First-principles data

1. Ca3S2Br2 (space group R-3m): vdW-DF-cx calculated bandgap 2.94 eV
2. trigonal H2Lu2SeTe (space group P3m1): r2SCAN average volume per atom 17.1 Å³/atom
3. NpBeB4 (space group Pbam): r2SCAN E_form -0.39 eV per atom
4. triclinic Ba5F10H2Se3 (space group P1): HSE06 calculated smallest valence-to-conduction band separation at the same k-point 2.39 eV
5. trigonal Mg2Ni3Sn (space group P-3m1): r2SCAN calculated bandgap 0.00 eV
6. rhombohedral F6GePb (space group R-3): HSE06 calculated bandgap 7.23 eV
7. Hf2GeSiSe2 (space group P4/nmm): r2SCAN average volume per atom 18.5 Å³/atom
8. MnPdAu (space group P4/nmm): r2SCAN E_form -0.34 eV per atom
9. triclinic potassium hydrogen sulfate (space group P1), start: r²SCAN: GW (G0W0 from r2SCAN) calculated bandgap 9.60 eV
10. cubic FeNaO3 (space group Pm-3m): r2SCAN net spin moment 0.83 μB/atom
11. cubic BiK2Tl (space group Fm-3m): PBE calculated smallest valence-to-conduction band separation at the same k-point 0.52 eV
12. tetragonal BeK2O4Si (space group I-4): r2SCAN E_form -2.66 eV per atom
13. orthorhombic KNbO8Ta2 (space group Cmcm): r2SCAN+rVV10 average volume per atom 14.9 Å³/atom
14. monoclinic ordered BeI1.5Br0.5 (space group P2_1): HSE06 calculated smallest valence-to-conduction band separation at the same k-point 5.24 eV
15. hexagonal LiSnZr (space group P6_3/mmc), spin-restricted: r2SCAN modulus of elasticity in shear 60 GPa, Young's modulus of elasticity 146 GPa
16. tetragonal PdRe4Se2Ta12 (space group I4/mmm), spin-restricted: r2SCAN+rVV10 E_form -0.37 eV per atom
17. rhombohedral Ca12Ga4Ni3 (space group R3): r2SCAN average volume per atom 28.4 Å³/atom
18. monoclinic LaO6OsTi (space group C2/m): r2SCAN calculated smallest valence-to-conduction band separation at the same k-point 0.93 eV
19. trigonal CuEuP2Zn (space group P3m1): r2SCAN bulk modulus K 82 GPa
20. AcI3 (space group P63/m): HSE06 calculated smallest valence-to-conduction band separation at the same k-point 3.75 eV
21. cubic Fe4LuTh (space group F-43m): r2SCAN net spin moment 1.27 μB/atom
22. tetragonal sodium hydroxide (space group I4_1md): r2SCAN E_form -1.39 eV per atom; vs measured: NaOH (Cmcm): formation enthalpy = -425.61 kJ/mol (298.15 K)
23. Ba2Fe2OSe2F2 (space group I4/mmm): HSE06 calculated bandgap 2.97 eV
24. monoclinic AsRuTe (space group P2_1/c): r2SCAN calculated smallest valence-to-conduction band separation at the same k-point 0.72 eV